First-principles data

formula; case; functional; remark; log10 of the net rate per site in s⁻¹, ignoring competing reactions (150 °C); log10 of the net rate per site in s⁻¹, ignoring competing reactions (250 °C); log10 of the net rate per site in s⁻¹, ignoring competing reactions (350 °C)
bare tungsten(110); "reaction Mo(CO)6 → Mo(CO)5* + CO* at a full inhibitor layer of N,N-dimethylaniline (bound by PhNMe2 → C8H10N* + ½ H2; 2.0 per nm²), supercell area 1.48 nm², p_gas = 10 Pa"; transition-state theory on rev-vdW-DF2//r²SCAN+rVV10; "not checked against measurements; with estimated vibrations"; -4.1; -3.9; -3.6